Computed values

## KTlRe₂O₈ (space group P1̄)
DFT (r2SCAN) results
static dielectric constant κ: 7

## WMoS4 (space group Pmma)
r2SCAN+D4 results
mean atomic volume: 18 Å³ per atom